formula & space group & case & method & vacuum work function [eV] \\
\hline
Nd2AlGe6 & C2/m & (110) surface, ending in 2 Ge over 2 Ge & r²SCAN & 4.45 \\
Zr8N5 & P-4m2 & (101) surface, ending in half a plane of Zr over Zr2N2 & r²SCAN & 2.90 \\
AlGd & Cmcm & (001) surface, top layer Al, then Gd$_2$Al & r²SCAN & 4.15 \\
Hf5Si3 & P63/mcm & (0001) surface, ending in half a plane of Hf over Hf3Si3 & r²SCAN & 3.41 \\
Cu$_3$Pd$_2$Sr & P6/mmm & (10-11) surface, top layer a half-occupied layer of Pd, then SrCu$_2$ & r²SCAN & 3.26 \\
Li3NdBi2 & P-3m1 & (01-11) surface, ending in Li over Bi & r²SCAN & 3.54 \\
Ca$_4$In$_2$N & I4$_1$/amd & (001) surface, top layer In, then Ca & r²SCAN & 3.48 \\
Cu2GeSeS2 & Imm2 & (011) surface, ending in half a plane of Cu over Se & r²SCAN & 4.63 \\
CuPtSn$_2$ & P-3m1 & (0001) surface, top layer a half-occupied layer of Cu, then Sn & r²SCAN & 4.36 \\
GdFe2Si2 & I4/mmm & (101) surface, ending in Gd over Fe & r²SCAN & 2.37 \\
NTi$_3$ & P6$_3$22 & (0001) surface, top layer a half-occupied layer of N, then 3 Ti & r²SCAN & 4.62 \\
cubic Laves phase Ir$_2$La & - & (100) surface, top layer 2 Ir, then La & r²SCAN & 4.15 \\
CNbTi & P3m1 & (0001) surface, top layer Ti, then C & r²SCAN & 3.79 \\
B33 HfNi & Cmcm & (021) surface, ending in half a plane of Ni over Ni & r²SCAN & 4.32 \\
Cu$_4$NiY & P-6m2 & (10-11) surface, top layer YCu$_2$, then Ni & r²SCAN & 3.40 \\
Sr3Nb4O12 & Im-3 & (211) surface, ending in O (out of 3 O) over O & r²SCAN & 3.02 \\
Cu3Se2 & P-421m & (001) surface, ending in Se over Cu & r²SCAN & 5.16 \\
Ca$_2$CuNi$_3$Si$_2$ & P3m1 & (10-10) surface, top layer CaNi$_2$, then 2 Si & r²SCAN & 3.36 \\
CuTe$_2$Y$_3$Zr$_3$ & P-62m & (0001) surface, top layer Zr$_3$Te$_2$, then Y$_3$Cu & r²SCAN & 3.61 \\
tetragonal AsFeMn & P4/nmm & (110) surface, top layer a half-occupied layer of Fe, then MnAs & r²SCAN & 4.21 \\
VW$_3$ & Fm-3m & (111) surface, top layer W, then W and W & r²SCAN & 4.24 \\
ScHfN2 & R-3m & (10-14) surface, ending in ScHfN2 over ScHfN2 & r²SCAN & 1.92 \\
NiS$_8$V$_4$ & C2/m & (31-2) surface, top layer S, then S and V & r²SCAN & 5.48 \\
low-temperature phase manganese bismuth & - & (11-22) surface, top layer a half-occupied layer of Mn, then Bi & r²SCAN & 4.19 \\
rhodium dioxide (RhO$_2$) & P4$_2$/mnm & (101) surface, top layer O, then Rh & r²SCAN & 5.78 \\
CsCl-type CdSm & - & (111) surface, top layer Sm, then Cd & r²SCAN & 2.56 \\
MnPd5S & P4/mmm & (101) surface, ending in half a plane of Pd over Pd and Pd & r²SCAN & 4.46 \\
ScRu6P4 & P-6m2 & (20-21) surface, ending in P over Ru & r²SCAN & 4.52 \\
Au$_3$CuSc$_2$ & P4mm & (100) surface, top layer a half-occupied layer of ScCuAu, then ScAu$_2$ & r²SCAN & 3.60 \\
rock-salt dysprosium monoselenide & - & (111) surface, top layer a half-occupied layer of Se, then Dy & r²SCAN & 4.35 \\
Ru$_3$W & Pmmn & (010) surface, top layer 2 Ru, then WRu & r²SCAN & 4.42 \\
type-I clathrate Ba$_4$Cu$_3$Ge$_{20}$ & - & (110) surface, top layer BaCu, then Ge & r²SCAN & 3.82 \\